Calculated properties

| Formula | Space group | Case | Method | Remark | Result |
|---|---|---|---|---|---|
| fct CoPt | - | Co-site Ag, 1 in every 16 substituted | HSE06 | - | density of states within about 0.4 eV of the Fermi energy 0.391 states/eV per atom; spin polarization near the Fermi level -45.68 %; net μ_spin per cell 38.21 Bohr magnetons; max. atomic spin moment ms 2.413 Bohr magnetons |
| Au3Cu | Pm-3m | Ga substituting for Cu, 25% Ga | r2SCAN+SOC | - | density of states within about 0.4 eV of the Fermi energy 0.313 states/eV per atom |
| SrCuS2 | Cmcm | (001) slab, 4.5 Å thick film | r2SCAN | - | VBM depth below vacuum 5.16 eV |
| YGaSe2 | R-3m | (11-20) surface, 10.1 Å film | WC | - | VBM depth below vacuum 3.81 eV |
| reidite (ZrSiO4) | - | Si-site vanadium, 1 in every 4 substituted | r2SCAN+D3(BJ)-ATM | - | substitution energy 1.37 eV |
| Cd2Hg2Mg5ZnSe10 | Pm | - | PBEsol | - | direction-averaged hole mass mh (harmonic mean) 0.196 m₀; optical transition energy (median) 4.911 eV; mixing energy relative to CdHgZn3Se5 and CdHgMg3Se5 in the R3m structure 3.643 meV/atom |
| Pt2Pd3Zn2 | - | (100) surface slab, film thickness ~13 Å, plane indexed on the ordered lattice, Ni replacing the outermost Pd atoms | vdW-DF-cx | - | net magnetization 0.09 μB per atom |
| GaAl2As2Sb | Imm2 | - | PBEsol | doubtful | electron band mass 0.35 m₀ |